Crystal	Symmetry	System	Functional	Result
BaCa$_2$Se$_3$	No. 164	-	hybrid DFT (HSE06)	high-frequency dielectric constant 4.97; refractive index (RI) 2.23; birefringence 0.019; sub-gap reflectivity R 0.145; electronic polarizability 23.6 Å³ per formula unit
Sr3Si2As4	C2/c	electrons	HSE06 with spin–orbit coupling	S at carrier concentration 1e+18 cm⁻³ and T = 900 K -624 μV K⁻¹; S at carrier concentration 1e+19 cm⁻³ and T = 900 K -427 μV K⁻¹; S at carrier concentration 1e+20 cm⁻³ and T = 900 K -241 μV K⁻¹; S at carrier concentration 1e+21 cm⁻³ and T = 900 K -84 μV K⁻¹
HoNiBi	No. 216	calculated at 300 K	DFT (r2SCAN)	Λ$_{median}$ of heat-carrying phonons 36 nm; median velocity of the phonons responsible for heat conduction 2.0 km s⁻¹; median relaxation time of heat-carrying phonons 17 ps
zirconium thallium carbide (Zr$_2$TlC)	No. 194	-	DFT (r2SCAN)	Fermi-level density of states g(E$_F$) in the presence of SOC 0.32 per eV per atom
InGa7Sb8	F-43m	electrons	HSE06 with spin–orbit coupling	maximum power factor per unit relaxation time (PF/τ) at 300 K 9.0 ×10¹⁰ W/(m K² s); maximum power factor per unit relaxation time (PF/τ) at 600 K 29 ×10¹⁰ W/(m K² s); maximum power factor per unit relaxation time (PF/τ) at 900 K 52 ×10¹⁰ W/(m K² s)
Sr$_2$CaP$_2$	No. 36	-	r²SCAN+rVV10	calculated bandgap energy 1.7 eV
Gd$_4$Ru$_6$O$_{19}$	No. 197	-	DFT (r2SCAN)	root-mean-square displacement of Gd along one axis at 0 K 0.036 angstrom; root-mean-square displacement of Ru along one axis at 0 K 0.029 angstrom; root-mean-square displacement of O along one axis at 0 K 0.055 angstrom
Cu$_2$ScO$_4$	No. 88	-	DFT (r2SCAN)	α$_V$/3 at 100 K 2.6 ×10⁻⁶ K⁻¹; α$_V$/3 at 200 K 6.1 ×10⁻⁶ K⁻¹; α$_V$/3 at 300 K 7.9 ×10⁻⁶ K⁻¹; α$_V$/3 at 400 K 8.8 ×10⁻⁶ K⁻¹; α$_V$/3 at 500 K 9.2 ×10⁻⁶ K⁻¹; α$_V$/3 at 700 K 9.7 ×10⁻⁶ K⁻¹